DFT results

formula & system & method & remark & energy change of reaction from isolated reactants to adsorbed products [eV] & reaction energy from the separated reactants to the separated products [eV] \\
\hline
amorphous Si3N4 with 4.3 NH2 and 4.3 NH per 100 Å² of surface & reaction N-H* + SiH(NMe2)3 → N-Si(NMe2)3* + H2 (SiH(NMe2)3 = tris(dimethylamino)silane), 1.16 nm² cell & r2SCAN+rVV10 & not checked against measurements; its edge-sharing tetrahedra may be unusually reactive; one patch of a glass that a learned potential made; the slab has a lower form & -1.16 & -1.17 \\